Simulation summary

Compound, System, Functional, Remark, Initial-state chemical shift of the Zn 1s binding energy from its mean in the defect-free film [eV], "ΔEB(Zn 1s, initial state) with respect to the same site in the defect-free cell [eV]"
amorphous Ga-Zn oxide (Ga:Zn = 1:5), "Zn atom (bonded to 4 O; 3.64 Å from the defect) at interstitial H (charge -1; as H on metal; nearest metals Zn at 1.6 Å, Zn at 1.8 Å, Zn at 3.0 Å, Zn at 3.0 Å and Zn at 3.2 Å)", r2SCAN, "not checked against measurements; a learned potential made the glass; usually not the lowest form at this charge; without the cell's charged background, about 0.2 eV higher per unit of positive charge; with the core hole its sign may differ", -0.12, -0.14